amorphous indium zinc oxide with an atomic In:Zn ratio of 2:1, In atom (bonded to 5 O; 3.28 Å from the defect) at interstitial H (charge -1; as H on metal; nearest metals Zn at 1.9 Å, In at 2.0 Å, Zn at 2.1 Å, Zn at 2.8 Å and In at 3.3 Å) by DFT-r2SCAN (remark: such values missed their lab check, which had only other elements; a learned potential made the glass; usually not the lowest form at this charge) -> quadrupole coupling C_Q of ¹¹⁵In -127 MHz, field-gradient asymmetry η 0.70
transition state of the gas-phase protolysis Ta((CH3)3CN)(N(CH3)2)3 + CH3CH(CH3)OH → Ta(CH3CH(CH3)O)((CH3)3CN)(N(CH3)2)2 + HN(CH3)2, singlet PES by ωB97X-D3(BJ) -> H-N distance (forming bond) 1.41 Å, H-N Mayer bond order (forming bond) 0.31
inward diffusion of F at the Al-terminated Al3Ti(110) surface, the most weakly bound atom of an adsorbed layer of 5.7 F atoms/nm² (4 per cell), with the others left on the surface, from its most stable site up to 2.15 Å deep to that 2.15 to 5 Å deep by RPBE on rescaled rev-vdW-DF2 geometries (remark: not checked against measurements; not the effective barrier, as the route passes a lower minimum that would trap the atom) -> energy of the saddle point relative to the starting site (without zero-point energy) 0.79 eV
α-quartz SiO2(0001) surface with 9.7 geminal silanols/nm², band of the O-H stretch of hydrogen-bonded OH bonded to Hf and Si (one mode per cell) at the reacting site after the step O-H* + HfCl4 → O-HfCl3* + HCl, 1.4 nm² surface cell by DFT-PBEsol (remark: the product may have lower forms) -> mean length of the stretching bonds 1.011 Å
initially bare rutile SnO2(110), after replacing 1.6 O per nm² by S, reaction O(surface) + 1/2 S2(g) → S(surface) + 1/2 O2(g), 1.29 nm² supercell by rev-vdW-DF2//r2SCAN+rVV10 (remark: not checked against measurements; sensitive to the slab's thickness) -> mean reaction energy (from zero up to this coverage) 1.00 eV
gaseous Sb(CF3)3, name: tris(trifluoromethyl)antimony by G0W0@ωB97X-D3(BJ)//ωB97X-D3(BJ) (remark: not checked against measurements) -> binding energy of occupied level 8 (counted from the highest, with levels of like energy grouped) 19.6 eV, binding energy of occupied level 9 (counted from the highest, with levels of like energy grouped) 20.5 eV, binding energy of occupied level 10 (counted from the highest, with levels of like energy grouped) 21.6 eV, binding energy of occupied level 11 (counted from the highest, with levels of like energy grouped) 23.7 eV, binding energy of occupied level 12 (counted from the highest, with levels of like energy grouped) 23.8 eV, binding energy of occupied level 13 (counted from the highest, with levels of like energy grouped) 38.5 eV
a-InGaZnO (In:Ga:Zn = 2:1:3), Zn atom (bonded to 5 O at 1.92 to 2.50 Å), non-defective cell, melt-quench realization 5 by LAK on r2SCAN geometries (remark: such values missed their lab check; a learned potential made the glass) -> quadrupole coupling C_Q of ⁶⁷Zn 12.3 MHz
rearranged form of fluorinated hexagonal La2O3(0001), with F, after replacing 2.5 O per nm² by 2 F each, removal of one surface atom as LaF3(g), 1.20 nm² supercell by rev-vdW-DF2//r2SCAN+rVV10 (remark: not checked against measurements; a rebuilt layer, which a real surface needn't reach; an upper bound) -> removal energy (at the easiest site found, with any ligands taken from the surface) 4.24 eV
N at the Σ13 (510)[001] symmetric tilt grain boundary in bcc W, one solute atom per 0.77 nm² by RPBE (remark: the same calculation in r2SCAN missed its lab check) -> segregation energy from an interstitial site in bulk W (negative if bound) (most stable site) -2.51 eV
the Si vacancy on Si-terminated C11b WSi2(112), top atoms shifted to the lowest form found in the cut's own cell by RPBE + transition-state theory with r2SCAN vibrations (remark: the same calculation in r2SCAN missed its lab check on pure metals' adatoms; may depend on the cell's size; this form of the face wouldn't be stable in equilibrium; may not be converged with the cell's size) -> log10 of the surface mass-transport diffusivity δD in cm³/s at 100 °C (across [11-1], stoichiometric crystal) -24.1, log10 of the surface mass-transport diffusivity δD in cm³/s at 300 °C (across [11-1], stoichiometric crystal) -19.2, log10 of the surface mass-transport diffusivity δD in cm³/s at 400 °C (across [11-1], stoichiometric crystal) -17.8
monoclinic HfO2 in P21/c, Al on Hf's site next to interstitial Cu, charge -1, spin 1/2, about C1 symmetry, nucleus: Cu with 2 O at 1.92 to 1.95 Å, 1 Al at 2.53 Å and 3 Hf at 2.60 to 2.84 Å, part of the defect and with the most spin by PBEsol on HSE06 geometries (remark: not checked against measurements; this charge is never the stable one) -> quadrupole coupling eQVzz/h of ⁶³Cu -37.9 MHz
ruthenium (0001) (clean starting surface, added oxygen coverage 11.9 nm⁻²), recoil ejection of RuO from the surface, RuO incl. shared ligands, outward surface-normal kick, 9 Ru-Ru, 2 Ru-O, 2 O-Ru surface bonds, Ru 1.20 Å below the top atom, 0.76 nm² cell, 0 K by RPBE on r2SCAN geometries (remark: the same calculation in r2SCAN missed its lab check on differences between elements' cohesive energies) -> frozen-atom removal energy (to take neutral RuO far away with every atom frozen) 8.32 eV
rhombohedral barium titanate, Ta_Ti defect, Δμi = 0 for all elements, relative to the elemental phases by r2SCAN with HSE06 band edges (remark: not checked against measurements) -> formation energy with Fermi level in mid gap -0.78 eV, most stable charge with Fermi level in mid gap 1 e
perovskite CaTiO3 with 4 K for Ca and 4 Nb for Ti in 8 formula units, one quasi-random cell, stress-free, space group P1 by DD-PBE0 on r2SCAN+rVV10 geometries (remark: not checked against measurements) -> computed band gap 3.4 eV
zinc-blende GaSb in F-43m, Rh on Ga's site by DFT-HSE06 -> lowest stable charge -1 e
clean GaN(10-10) slab, Hf atom (bonded to 4 Cl, and to 2 N of the surface) of intact adsorbed HfCl4, adsorbed at an areal density of 1.01/nm² by r2SCAN ΔSCF on r2SCAN+rVV10 geometries (remark: its lab check passed, but had no case like this; its calibration, in a metal, may not carry over; less sure, as electrons probably drifted into a level that the hole pulls down; less sure for a transition metal in a compound) -> core-level Hf 4f7/2 binding energy (from the vacuum level of the adsorbate-free surface, calibrated to one measured line) 22.28 eV